Simulation summary

At the r2SCAN+rVV10//rev-vdW-DF2 level, the reaction CHCH2CCCHCHC* + O* → CHCHCCCHCHC* + OH* on Ir(211) (remark: the same calculation in rev-vdW-DF2 missed its lab check) shows an activation barrier from the separately adsorbed reactants of 1.00 eV. According to optB88-vdW//rev-vdW-DF2, the elementary step *Zn(C2H5) + *MoO2Br2 → *Zn(C2H5)Br + *MoO2Br on the Mo(110) surface (remark: the same calculation in rev-vdW-DF2 missed its lab check; only an estimate, as no saddle converged; a reactant or product has no intact minimum) has an activation barrier from the separately adsorbed reactants of 1.16 eV. At the rev-vdW-DF2 level, the reaction CH3CH2OH* + O* → CH3CH2O* + OH* on W(110) (remark: this method missed its lab check; a lower minimum lies just before the saddle) shows an activation barrier from the separately adsorbed reactants of 0.27 eV. At the optB88-vdW//rev-vdW-DF2 level, the reaction SiBr* + H* → HBr* + Si* on Si/Ti-terminated C54-TiSi2(131) (axes a < b < c) (remark: the same calculation in rev-vdW-DF2 missed its lab check; a lower minimum lies just before the saddle; the saddle is mainly another motion than the bond's breaking; the top lies below the separated reactants or products) shows an activation barrier from the separately adsorbed reactants of 0.40 eV. According to rev-vdW-DF2, the reaction H2* + O* → OH* + H* on Ru(0001) precovered with 7.9 O per nm² (1.02 nm² cell) (remark: this method missed its lab check on clean surfaces' barriers) has an activation barrier from the separately adsorbed reactants of 0.71 eV, a reverse activation barrier from the separately adsorbed products of 0.90 eV and an energy of the transition state less that on the clean surface, both relative to the gas of 0.69 eV. At the RPBE//rev-vdW-DF2 level, c-[CCHCHCHCHCH]* + O* → c-[CCCHCHCHCH]* + OH* on Rh(111) shows an activation barrier from the separately adsorbed reactants of 1.56 eV. According to r2SCAN+rVV10//rev-vdW-DF2, the reaction H2* + F* → HF* + H* on Si-terminated tetragonal WSi2(112) (remark: the same calculation in rev-vdW-DF2 missed its lab check) has an activation barrier from the separately adsorbed reactants of 1.73 eV. According to rev-vdW-DF2, the elementary step CH3N(CH2)CH2CN(CH3)CH3* + O* → CH3N(CH)CH2CN(CH3)CH3* + OH* on Ni(111) (remark: this method missed its lab check) has an activation barrier from the separately adsorbed reactants of 1.37 eV.